Calculated properties

| Crystal | Symmetry | Method | Result |
|---|---|---|---|
| CGe3PbSi3 | No. 25 | r2SCAN+SOC | D(E) averaged from about 0.2 eV below to about 0.2 eV above EF 0.010 states/eV per atom |
| BrFr4I5K2 | No. 12 | PBEsol | compression modulus 11 GPa |